Simulation summary

compound	symmetry	system	theory	remark	ionization potential [eV]
rutile germania(100) surface	P42/mnm	thickness t = 6.7 Å	HSE06	-	9.7
Mo2S2SeTe	-	substitutional Fe impurity at the Mo site (Fe_Mo) (next to 3 S, 2 Se and 1 Te) in a sheet, 8.33% Fe doping	PBEsol	doubtful	4.2